Calculated properties

At the r2SCAN meta-GGA level, Au substituting for Sn in SnNi3 [P63/mmc, no. 194] (1/6 substitution) shows a density of electronic states g(E) within roughly 0.4 eV on either side of the Fermi level of 1.140 states/eV per atom.
At the DFT (PBEsol) level, the (11-20) Nb2TiN3 surface [P-6m2, no. 187] (film thickness 8.7 Å) shows a vacuum work function of 4.0 eV.
At the HSE06 hybrid DFT level, a neutral vacant In site (site 2 of 2) in In2RbCsO2 [Cm, no. 8] (cell size N_atoms = 36) shows a calculated largest gap near E_F of 1.102 eV and a calculated occupied-unoccupied gap of 0.000 eV.
According to HSE06 hybrid DFT, a neutral Th self-interstitial in Pt4ThGe12 [Im-3, no. 204] (34-atom cell, chemical potentials of the pure elements) (remark: doubtful: it includes the strain energy of another functional's geometry) has a formation energy E_f of -0.2 eV.
At the HISS level, ZnLiNaSe2 [C2/m, no. 12] shows a calculated direct gap E_g,dir of 3.195 eV.
According to HISS+SOC, the (100) Hg2CdSTe2 surface [Imm2, no. 44] (film thickness 8.9 Å) has a calculated band-gap energy of 1.4 eV.
According to r2SCAN meta-GGA, Sn substituting for As (site 4 of 6) in InAl4BAs6 [P3m1] (1 in 24) has a substitution energy of 2.3 eV.
At the r2SCAN+rVV10 level, the (11-20) AuNiPd2 surface [R-3m, no. 166] (film thickness 8.3 Å) shows a calculated band-gap energy of 0.0 eV.
According to SOGGA11, a neutral Ta-on-Ti antisite defect in TaTiSi [P31m, no. 157] (27-atom cell, chemical potentials of the pure elements) (remark: doubtful: it includes the strain energy of another functional's geometry) has a formation energy E_f of 0.8 eV.
According to HSE06 hybrid DFT, the (001) Au2RbAsS4 surface [I222, no. 23] (film thickness 8.6 Å) has a mean NN distance of 2.386 angstrom, a film thickness measured between the outermost atomic centers of 7.598 angstrom and a shortest interatomic distance of 2.191 angstrom.
According to rev-vdW-DF2, vacancy-ordered double perovskite rubidium hexabromostannate [Fm-3m, no. 225] has a V/N of 34 Å³/atom.
At the WC level, Co12Nb2TaTi [R3m, no. 160] shows a density of electronic states g(E) within roughly 0.4 eV on either side of the Fermi level of 1.174 states/eV per atom.
At the r2SCAN meta-GGA level, the (100) Al5Ni4Ru surface [C2/m, no. 12] (film thickness 5.9 Å) shows a density of electronic states g(E) within roughly 0.2 eV on either side of the Fermi level of 0.435 states/eV per atom.
At the r2SCAN meta-GGA level, Zn3Au4Mn [P4/mmm, no. 123] (remark: not the ground state) shows a density of electronic states g(E) within roughly 0.4 eV on either side of the Fermi level of 0.286 states/eV per atom, a spin polarization ratio near the Fermi energy of -12.40 % and a maximum local spin moment of 4.160 Bohr magnetons.
According to r2SCAN meta-GGA, a neutral vanadium-on-Zn antisite defect (6-fold site) in V2ZnO4 [R3m, no. 160] (cell size N_atoms = 28) (remark: doubtful: the run may have ended in a false, metastable or unconverged electronic or spin state) has a calculated occupied-unoccupied gap of 0.000 eV.
According to DFT (PBEsol), a neutral Mn-on-Ni antisite defect (site 2 of 5) in Ni14MnAs [P4/mmm, no. 123] (cell size N_atoms = 32) has a density of electronic states g(E) within roughly 0.4 eV on either side of the Fermi level of 1.303 states/eV per atom, a spin polarization ratio near the Fermi energy of -28.47 %, a total spin moment per cell of 21.41 Bohr magnetons and a maximum local spin moment of 3.097 Bohr magnetons.
At the r2SCAN+rVV10 level, a neutral La self-interstitial in CuLa3O6 [Cmc21, no. 36] (cell size N_atoms = 40) shows a total spin moment per cell of 5 Bohr magnetons and a maximum local spin moment of 0.876 Bohr magnetons.
At the DFT (PBEsol) level, the (110) InRhRuTi surface [F-43m, no. 216] (film thickness 8.8 Å) shows a specific surface energy of 2.1 J/m2.
At the vdW-DF3-opt2 level, the (001) Sr2SiF8 surface [C2/m, no. 12] (film thickness 8.7 Å) shows an E_vac − E_VBM of 6.6 eV.
According to PET-OMAD-S (machine-learned potential), the (101) WTi4Ge3 surface [I4/mcm, no. 140] (film thickness 6.8 Å) has a specific surface energy of 2.0 J/m2.
According to HSE06 hybrid DFT, P substituting for vanadium in zircon-type scandium vanadate (1/6 substitution) has a lattice parameter along the a axis of 6.750 angstrom, a cell parameter along the c axis of 6.046 angstrom, an average distance from the impurity site to the 4 nearest atoms of 1.543 angstrom and a volume change per atom of -1.578 %.
At the r2SCAN meta-GGA level, RbCsTe [P4/nmm, no. 129] shows a lattice parameter along the a axis of 6.186 angstrom and a cell parameter along the c axis of 8.767 angstrom.
At the BEEF-vdW level, a neutral vacant Rb site in Cd4RbP2As [R-3m, no. 166] (32-atom cell, chemical potentials of the pure elements) (remark: doubtful: it includes the strain energy of another functional's geometry) shows a formation energy E_f of 1.9 eV.
According to HISS+SOC, K2MgGeS4 [C2] has an average electron effective mass of 0.37 m₀.
According to r2SCAN+SOC, Al3Ru6Ta2Ti [P-3m1, no. 164] has a density of electronic states g(E) within roughly 0.4 eV on either side of the Fermi level of 0.496 states/eV per atom.
At the DFT (PBEsol) level, ZnRhZrMg [F-43m, no. 216] (remark: without LO-TO splitting) shows a highest-frequency Γ mode without LO–TO splitting of 275 cm^-1.
At the optB88-vdW level, Ga substituting for Ir in B2 AlIr (1/16 substitution) shows a density of electronic states g(E) within roughly 0.4 eV on either side of the Fermi level of 0.325 states/eV per atom.
According to PBEsol+DMFT, chromium pentafluoride [C2/c, no. 15] has a long-time d-shell moment in the paramagnet (maximum over sites) of 1.004 Bohr magnetons and a largest equal-time local magnetic moment of any d shell of 1.684 Bohr magnetons.
At the LDA+U+SOC level, Sn substituting for vanadium in calcium metavanadate [C2/m, no. 12] (1/6 substitution) shows a total spin moment per cell of 0.996 Bohr magnetons, a maximum local spin moment of 0.585 Bohr magnetons and a largest orbital moment magnitude on any atom of 0.001 Bohr magnetons.
At the SCAN+rVV10 level, Au substituting for Ge in germanium disulfide [P42/nmc, no. 137] (1/8 substitution) shows a calculated largest gap near E_F of 0.365 eV and a calculated occupied-unoccupied gap of 0.000 eV. In experiments on undoped GeS2 (amorphous, glass), the optical gap is 3.2 eV (approximate).
At the HSE06 hybrid DFT level, the (11-20) SnCu3 surface [P63/mmc, no. 194] (film thickness 11.0 Å) shows a vacuum work function of 4.6 eV.
According to r2SCAN+rVV10, P substituting for Pt in PtTe [R-3m, no. 166] (1/14 substitution) has a density of electronic states g(E) within roughly 0.4 eV on either side of the Fermi level of 0.461 states/eV per atom.